Formula & Case & Method & Remark & Result \\
\hline
bond scission of adsorbed C2H5 that gives CH3CH* and H* on iridium (111) & - & r²SCAN+rVV10//rev-vdW-DF2 & not checked against measurements & reaction energy at infinite separation of the adsorbed species -0.24 eV \\
gaseous Ru(PhEt)(chd) & PhEt: ethylbenzene, chd: 1,3-cyclohexadiene & ωB97M-V//PBE0-D3(BJ) & - & ground-state spin multiplicity 1 \\
solution-phase Ge–H scission by HF (germanium model cluster GeH(GeH3)2–H, water as solvent) & direct mechanism with no adduct intermediate, 2 additional explicit waters, etchant concentration 1 mol/L & r²SCAN-D4/SMD//B3LYP-D4 & this method missed its lab check; the change with temperature is unreliable; ωB97M-V's barriers for Ge and SiGe are far above those from measured etch rates & lg(k/s⁻¹) per bond from Eyring theory at 80 °C and c(etchant) = 1 mol/L -8.6 \\
O vacancy in a stack of monoclinic ZrO2(010) sandwiched between TiN(001) electrodes & N = 9.2×10¹³ cm⁻², 2.0 Å from the electrode's outermost plane at interface 1, site with 1 Ti and 2 Zr bonds & DFT (PBEsol) & one site in one model & number of electrons transferred from the defect to the electrode (Bader) 0.40 \\
amorphous phase of In-Ga-Zn-O with 1:3:2 cation stoichiometry & Ga atom (bonded to 4 O; 3.81 Å from the defect) at interstitial H (charge -1; as H on metal; nearest metals Ga at 1.6 Å, Ga at 2.5 Å, Zn at 2.8 Å, Zn at 2.9 Å and Zn at 3.4 Å) & r2SCAN meta-GGA & such values missed their lab check; a learned potential made the glass; usually not the lowest form at this charge; includes a lasting rearrangement of the glass & nuclear quadrupole coupling constant C_Q of ⁷¹Ga -14.2 MHz; quadrupolar asymmetry 0.86 \\
hydroxylated anatase TiO2(001), with 4.7 terminal OH per nm², after replacing 1.6 OH per nm² by Cl & reaction OH(surface) + 1/2 Cl2(g) → Cl(surface) + 1/2 O2(g) + 1/2 H2(g), 1.28 nm² supercell & HSE06//r²SCAN+rVV10 & not checked against measurements & mean reaction energy between zero coverage and this coverage 1.59 eV \\
sapphire (alumina) & interstitial H, ground-state structure at each charge state q & r2SCAN meta-GGA & not checked against measurements & lowest diagonal component of the elastic dipole tensor in its principal axes, for charge state +1 and a Fermi level at the valence band edge (positive if it swells the crystal) -0.8 eV; intermediate principal value of the elastic dipole tensor (positive = expansive) for charge state +1, Fermi level at the VBM 3.6 eV; highest elastic dipole principal value for the defect with charge +1, Fermi level at the top of the valence band (expansion positive) 12.0 eV \\
aqueous cleavage of the Si-O bond of Si(OSi(OH)3)F2-OSi(OH)3 (a cluster model of SiO2) by F⁻ & 3 additional explicit H₂O, etchant at 1 mol L⁻¹, associative reaction path & PBE0-D3(BJ)/SMD//B3LYP-D4 & this method missed its lab check & G_rel of the 3rd intermediate (adduct, T = 25 °C, zero at isolated reactants) 35.8 kJ/mol; ΔG of adduct intermediate IM4 with respect to the separate reactants at 25 °C 29.4 kJ/mol; free-energy difference at 25 °C (fifth intermediate, an adduct, minus separated reactants) 29.7 kJ/mol; Gibbs free energy of the product complex relative to the separated reactants at 25 °C -9.1 kJ/mol \\
a free-standing (100) film of 8 cation layers cut from tetragonal (P42/nmc) HfO2 & indexed on a 3.6 × 3.6 × 5.2 Å cell, with 3 × (O added as a peroxide) on each face per 37 Å² cell & r²SCAN+rVV10 & the same calculation in HSE06 missed its lab check; it may have no barrier to the lower form; only metastable; the k-mesh can miss a band edge & bulk-referenced ionization potential on the side with the higher vacuum level 9.05 eV; bulk-referenced ionization potential on the side with the lower vacuum level 8.65 eV \\
α-quartz SiO2(0001) with initially 9.7 Q2 silanols (OH groups) per nm², after 4.2 HCl per nm² have adsorbed & reaction HCl(g) → HCl(surface, split or whole), 1.44 nm² supercell & RPBE//r²SCAN+rVV10 & not checked against measurements & mean reaction energy between zero coverage and this coverage -0.01 eV; mean energy change of the reaction on going from 2.8 nm⁻² to this coverage 0.00 eV \\
hydroxylated wurtzite ZnO(0001), with 5.6 bridging OH per nm² & surface Zn atom (bonded to 3 O, and to Cl of the adsorbate; 1.3 Å below the adsorbate-free surface's top heavy atom; one of 2 alike) beside the adsorbed product of the step O-H* + HfCl4 → O-HfCl3* + HCl, coverage 0.92 per nm² & PBEsol ΔSCF on r²SCAN+rVV10 geometries & its lab check passed, but had no case like this; the slab has an unscreened polarization field; the slab's own field lowers the top's lines by roughly 0.2 eV against the substrate's; its calibration, in a metal, may not carry over; the product may have lower forms & Zn 2p3/2 XPS peak position on a binding-energy scale zeroed at the adsorbate-free surface's vacuum level and calibrated with one measured line 1024.34 eV \\
lanthanum–mercury neutral-atom pair in isolation & zero of energy at infinitely separated atoms, lowest electronic state obtained & scalar-relativistic PBE0 & not checked against measurements & interaction energy at a separation of 0.9 Å 572.2 eV; interaction energy at a separation of 1 Å 358.2 eV; interaction energy at a separation of 1.1 Å 227.6 eV; interaction energy at a separation of 1.2 Å 147.3 eV; interaction energy at a separation of 1.3 Å 97.25 eV; interaction energy at a separation of 1.4 Å 65.32 eV \\
AlH3(N(CH3)3) adsorbed on Al/Ni-terminated NiAl(110) precovered with 8.5 CO per nm² & supercell area of 0.94 nm² & r²SCAN+rVV10//rev-vdW-DF2 & the same calculation in rev-vdW-DF2 missed its lab check on clean surfaces & E_ad (negative = bound) -1.06 eV; ΔE_ads relative to the clean surface (positive = weaker adsorption) 1.28 eV \\
bond scission of adsorbed CHOH that gives HCO* and H* on rhodium (211) & - & rev-vdW-DF2 & - & breaking O-H bond distance at the TS 1.49 angstrom; ν‡ (magnitude of the imaginary frequency, fixed slab) 1033 cm^-1; transition-state net Bader charge of the adsorbate -0.21 e; zero-point energy contribution to the forward activation barrier -0.26 eV \\
bare Au(111) & ordered monolayer of the phosphonic acid C8H19O3P (R-PO(OH)2 → RPO3* + H2, R = octyl), 4.58 molecules per nm², 1 per cell & r²SCAN+rVV10 on rev-vdW-DF2 geometries & not checked against measurements; without the herringbone reconstruction & energy change per molecule on reaction of the gas with the uncoated surface (negative if energy is released) 0.61 eV; Φ_bare 5.25 eV \\
amorphous phase of In-Ga-Zn-O with 4:2:3 cation stoichiometry & 12 non-hydroxyl O atoms (those within 4 Å of the defect) at interstitial H (charge -1; as a hydroxyl; nearest metals Ga at 2.4 Å, Zn at 2.5 Å, Ga at 2.8 Å, Ga at 2.9 Å and In at 3.0 Å) & r2SCAN meta-GGA & not checked against measurements; a learned potential made the glass; it may ionize in a larger cell; metals trap two of the electrons, and in HSE06 such forms are almost never as stable as charge +1; includes a lasting rearrangement of the glass; without the cell's charged background, about 0.2 eV higher per unit of positive charge & mean initial-state O 1s core-level shift (CLS) in binding energy vs. the same atoms without the defect -0.07 eV \\
gaseous CH3CH(CH3)NCCH2 & 10 Pa mixed with 100 Pa of N2 & unimolecular rate theory on ωB97M-V//PBE0-D3(BJ) & this method missed its lab check on main-group rates; faster routes may be missing & log10 of an upper bound on the total one-step unimolecular decomposition rate in s⁻¹ at 100 °C -12.1; log10 of an upper bound on the total one-step unimolecular decomposition rate in s⁻¹ at 200 °C -5.4; log10 of an upper bound on the total one-step unimolecular decomposition rate in s⁻¹ at 300 °C -1.2; log10 of an upper bound on the total one-step unimolecular decomposition rate in s⁻¹ at 400 °C 1.4; lower bound on the temperature at which the total one-step unimolecular decomposition rate reaches 0.01 s⁻¹ 280 °C \\
the intermediate in the aqueous cleavage of the Si-Cl bond of Si(SiH3)3-Cl (a cluster model of silicon after a halogen's etch) by F⁻ & 3 further explicit waters, etchant at 1 mol/L, associative path; at this point: adduct & B3LYP-D4/C-PCM & - & Si–Cl(leaving group) distance 2.722 angstrom; length of the new Si-F bond 1.725 angstrom; angle subtended at the central atom by the added group and the leaving group 180 ° \\
gaseous MoF(NH2)⁻ & quartet, anion of: amidofluoromolybdenum & B2GP-PLYP-D3(BJ)//ωB97X-D3(BJ) & a ground state's spin is unsure; spin-contaminated & E(sextet) − E(quartet) 0.14 eV \\
non-crystalline InGaZnO4 & O atom (bonded to 2 Ga and 1 Zn; 3.26 Å from the defect) at interstitial H (charge +1; as a hydroxyl; nearest metals In at 2.6 Å, In at 2.6 Å, In at 2.8 Å, Ga at 3.3 Å and In at 3.3 Å) & HSE06 on r²SCAN geometries & such values missed their lab check; a learned potential made the glass & ¹⁷O NMR quadrupolar coupling parameter C_Q 6.17 MHz \\
monoclinic HfO2(010) between Pt(111) electrodes & Hf atom (bonded to 6 O at 1.99 to 2.28 Å; 3.2 Å into the monoclinic HfO2(010) from the electrode's outer plane) in a stack & LAK ΔSCF on r²SCAN geometries & atoms' shifts narrowly missed their lab check; one small model of the interface; the oxide's binding energies are probably too high & Hf 4f BE shift vs. HfF4(g) (solid from E_F, gas from E_vac) -9.56 eV \\
Al(iPr)3 adsorbed on bare Cu(111) & adsorbed without dissociation, 0.67/nm² & r²SCAN+rVV10 & - & adsorption-induced deformation energy of the surface 0.28 eV; E_def(adsorbate) 1.81 eV; interaction term of the adsorption energy, with adsorbate and surface in their deformed geometries -3.63 eV; adsorption energy contribution from nonlocal vdW correlation -0.92 eV \\
wurtzite GaN doped with 4.17% Dy on the cation sites & zero external stress, random alloy modelled by one Ga46Dy2N48 SQS, no domain walls & DFT-LDA & not checked against measurements & piezoelectric coefficient e33 0.91 C/m2; piezoelectric coefficient e31 -0.48 C/m2; piezoelectric coefficient e15 -0.33 C/m2; substrate-clamped piezoelectric coefficient (e31,f) -0.74 C/m2 \\
amorphous phase of In-Ga-Zn-O with 3:1:1 cation stoichiometry & O atom (bonded to 4 In; 3.42 Å from the defect) at an O vacancy (charge +2; the missing O was bonded to 4 In; nearest metals In at 2.3 Å, In at 2.4 Å, In at 2.5 Å, In at 2.6 Å and In at 3.6 Å) & r2SCAN meta-GGA & not checked against measurements; a learned potential made the glass; without the cell's charged background, about 0.2 eV higher per unit of positive charge; with the core hole its sign may differ & initial-state O 1s core-level shift (CLS) from the mean O binding energy in the defect-free film 0.33 eV; initial-state ΔBE(O 1s) vs. the same atom without the defect 0.30 eV \\